r2SCAN with HSE06 band edges gives tantalum-site tungsten in CsTaB2O6 (#31) a (+/0) defect level above the top of the valence band of 4.03 eV, a (+/0) defect level below the bottom of the conduction band of 0.91 eV, a (0/-) defect level above the top of the valence band of 4.30 eV and a (0/-) defect level below the bottom of the conduction band of 0.63 eV. HSE06 + spin-orbit coupling predicts that n-type conduction in CdZn4S5 (#156) has a maximum power factor divided by relaxation time at 300 K of 1.6 ×10¹⁰ W/(m K² s), a maximum power factor divided by relaxation time at 600 K of 3.3 ×10¹⁰ W/(m K² s) and a maximum power factor divided by relaxation time at 900 K of 4.8 ×10¹⁰ W/(m K² s). HSE06 gives Li2NbO3 (P-1) a computed minimum direct band gap of 0.79 eV. r²SCAN gives Ba8NiAu2 (C2/m) a mean Bader charge on barium atoms of 0.70 e, a mean Bader charge on nickel atoms of -1.84 e and a mean Bader charge on gold atoms of -1.87 e. HSE06 predicts that the O 1s core level of romarchite (SnO) has a binding energy below the Fermi energy of 529.33 eV. r2SCAN+rVV10 with HSE06 band edges gives rhombohedral Bi2Te3 (0001) on a tetragonal SrZnF4 (001) substrate a ΔEv (film relative to the substrate) of 4.30 eV and a ΔEc (film relative to the substrate) of -3.27 eV. r²SCAN predicts that Zr3NiRhPtAl3 (P-6) has a principal component of the electric field gradient at the platinum site of 43.0 ×10²¹ V/m² and an asymmetry parameter of the electric field gradient at Pt of 0.00. r2SCAN+rVV10 and r2SCAN predicts that MgBeTe2 (#31) has a m* (hole polaron) of 0.62 m_0. r2SCAN + spin-orbit coupling predicts that RhPdPt2 (#123) has an orbital moment per Rh atom (M ∥ c) of 0.097 μ_B, an orbital moment per Pd atom (M ∥ c) of 0.002 μ_B, an orbital moment per Pt atom (M ∥ c) of 0.088 μ_B, a Rh orbital magnetic moment (spin quantization axis along a) of 0.075 μ_B, a Pd orbital magnetic moment (spin quantization axis along a) of -0.010 μ_B and a Pt orbital magnetic moment (spin quantization axis along a) of 0.096 μ_B. HSE06 predicts that CoTiRuO6 (#163) has a computed band-gap energy of 1.43 eV. r2SCAN + spin-orbit coupling gives n-type conduction in SrCuSb (#194) (remark: The undoped crystal's own electrons and holes change the coefficient by 10 μV/K or more up to 10²⁰ per cm³ at 300 K, up to 10²⁰ at 600 K and up to 10²¹ at 900 K, and the second set's often at heavier doping and lower temperature too. Those values, of which some even have their sign reversed, hang on the overlap, and on giving electrons and holes the same relaxation time. r2SCAN can close a real gap. HSE06 gives these bands a gap of 0.23 eV) a Seebeck coefficient at 300 K and a carrier concentration of 1e+18 cm⁻³ of -3 uV/K. r2SCAN+rVV10 predicts that CaAg2F6 (P-1) has a principal component of the electric field gradient at the silver site of -18.2 ×10²¹ V/m², an asymmetry parameter of the electric field gradient at Ag of 0.40, a principal component of the electric field gradient at the calcium site of -1.33 ×10²¹ V/m², an asymmetry parameter of the electric field gradient at Ca of 0.81, a magnitude of the Ca quadrupole coupling constant of 1.31 MHz and a highest NQR transition frequency for Ca of 0.262 MHz. r²SCAN gives a-Fe71B21P8 (remark: a learned potential made the glass) a Young's modulus (Y) of 161.850 GPa. r²SCAN gives Hf2Sb (#139) a θCW of 58 K and a maximum magnon velocity v_max of 53 km/s. r²SCAN predicts that HfZrMo (#107) has a principal component of the electric field gradient at the hafnium site of 6.36 ×10²¹ V/m², a magnitude of the Hf quadrupole coupling constant of 518 MHz, a highest NQR transition frequency for Hf of 111 MHz, a principal component of the electric field gradient at the zirconium site of -1.30 ×10²¹ V/m², a magnitude of the Zr quadrupole coupling constant of 5.54 MHz and a highest NQR transition frequency for Zr of 1.66 MHz. r²SCAN predicts that Na2Pt3Ga (R-3m) has a principal component of the electric field gradient at the platinum site of -26.3 ×10²¹ V/m² and an asymmetry parameter of the electric field gradient at Pt of 0.28. r²SCAN predicts that La3IrAl3Si2 (#189) has an asymmetry parameter of the electric field gradient at La of 0.25, a principal component of the electric field gradient at the iridium site of 0.91 ×10²¹ V/m² and an asymmetry parameter of the electric field gradient at Ir of 0.00. r2SCAN + spin-orbit coupling predicts that FeNi3Ga2 (#164) has a magnetocrystalline energy of -0.29 meV per magnetic atom. r2SCAN with HSE06 band edges predicts that the niobium self-interstitial in Mg3Nb2O8 (#64) has a (2-/3-) defect level above the top of the valence band of 5.85 eV and a (2-/3-) defect level below the bottom of the conduction band of 0.26 eV. r2SCAN + spin-orbit coupling predicts that Fe5Ge (P-3m1) has a magnetic anisotropy energy density of 1.74 MJ/m³, a magnetocrystalline energy of 0.16 meV per magnetic atom, a magnetic anisotropy field HK of 2.1 T, a magnetic hardness parameter √(K/(μ₀M_s²)) of 0.71 and an upper limit of the energy product of 872 kJ/m³. r2SCAN with HSE06 band edges predicts that titanium-site iron in Ba4Ti3O10 (#42) (Wyck. 8c, x/a = 0, y/b = 0.14, z/c = 0.49) has a (-/2-) defect level below the bottom of the conduction band of 0.69 eV. r2SCAN+rVV10 with HSE06 band edges predicts that magnesium-site manganese in MgHgZn2Se4 (#121) (at the allowed chemical potentials that minimize its formation energy) has a formation energy with the Fermi level at midgap of 0.01 eV. r2SCAN + spin-orbit coupling gives MnCo3As4 (P2/m) a Mn orbital magnetic moment (spin quantization axis along b) of 0.022 μ_B and a local orbital moment on Mn with [0.04 0 1] as the spin quantisation axis of 0.024 μ_B. r2SCAN + spin-orbit coupling gives electrons in CsHSeO4 (P21/c) a Seebeck coefficient at 600 K and a carrier concentration of 1e+21 cm⁻³ of -35 uV/K. r2SCAN+U+rVV10 gives Co3TeO8 (#12) a single-crystal elastic constant C44 of 15.3 GPa, a single-crystal elastic constant C55 of 13.7 GPa, a single-crystal elastic constant C66 of 160 GPa, a single-crystal elastic constant C15 of -3.7 GPa, a single-crystal elastic constant C25 of 4.8 GPa and a single-crystal elastic constant C35 of 0.0 GPa. r2SCAN + spin-orbit coupling predicts that Hf3Co2Au (#123) has a magnetic anisotropy energy density of 1.20 MJ/m³ and a magnetocrystalline energy of 0.38 meV per magnetic atom. r2SCAN+rVV10 gives the 197Au Mössbauer spectrum of KAuS2 (#127) an electric quadrupole splitting at the gold nucleus of 2.54 mm/s, a principal component of the electric field gradient at the gold site of 23.2 ×10²¹ V/m² and an asymmetry parameter of the electric field gradient at Au of 0.45. r²SCAN predicts that the 197Au Mössbauer spectrum of Sc4Co3Au (#123) has an electric quadrupole splitting at the gold nucleus of -2.50 mm/s, a principal component of the electric field gradient at the gold site of -23.6 ×10²¹ V/m² and an asymmetry parameter of the electric field gradient at Au of 0.00. r²SCAN gives Co3Ir (#44) a principal component of the electric field gradient at the iridium site of -4.88 ×10²¹ V/m², an asymmetry parameter of the electric field gradient at Ir of 0.43, a magnitude of the Ir quadrupole coupling constant of 96.2 MHz and a highest NQR transition frequency for Ir of 49.6 MHz. r²SCAN gives La8Ir3Pt2 (#2) a principal component of the electric field gradient at the platinum site of -20.1 ×10²¹ V/m² and an asymmetry parameter of the electric field gradient at Pt of 0.73. HSE06 + spin-orbit coupling gives holes in beta-HgS (F-43m) a Seebeck coefficient at 600 K and a carrier concentration of 1e+18 cm⁻³ of 163 uV/K, a Seebeck coefficient at 600 K and a carrier concentration of 1e+19 cm⁻³ of 435 uV/K, a Seebeck coefficient at 600 K and a carrier concentration of 1e+20 cm⁻³ of 252 uV/K and a Seebeck coefficient at 600 K and a carrier concentration of 1e+21 cm⁻³ of 94 uV/K. HSE06 + spin-orbit coupling predicts that p-type conduction in HfSiTe (#129) has a Seebeck coefficient at 900 K and a carrier concentration of 1e+20 cm⁻³ of -3 uV/K.